| formula | system | functional | remark | log_10 of the elementary rate constant k in s⁻¹ for passage over the barrier at T = 100 °C | log_10 of the elementary rate constant k in s⁻¹ for passage over the barrier at T = 200 °C | log_10 of the elementary rate constant k in s⁻¹ for passage over the barrier at T = 300 °C | log_10 of the elementary rate constant k in s⁻¹ for passage over the barrier at T = 400 °C |
|---|---|---|---|---|---|---|---|
| α-cristobalite SiO2(101) with a single-silanol surface concentration of 4.9 × 10¹⁴ cm⁻² | reaction O-H* + O-AlMe2* → (O)2AlMe* + CH4 (later ligand exchange; following O-H* + AlMe3 → O-AlMe2* + CH4; the grafted Al is bonded to one O and one OH of the surface), lateral cell size 1.63 nm² | transition-state theory on rev-vdW-DF2//r²SCAN+rVV10 | r2SCAN+rVV10 missed its lab check on barriers | 7.3 | 8.6 | 9.5 | 10.1 |